When a missing Sn atom complexed with the H interstitial in rutile tin(IV) oxide (charge -2, spin 1/2, about C1 symmetry, nucleus: Sn with 6 O at 1.94 to 2.13 Å, 2.1 Å from the atom with the most spin) is calculated with PBEsol on HSE06 geometries (remark: the isotropic part lacks core polarization), the isotropic ¹¹⁹Sn hyperfine coupling a is 206 MHz and the axial ¹¹⁹Sn hyperfine coupling b (A∥ = a + 2b) is 4.66 MHz.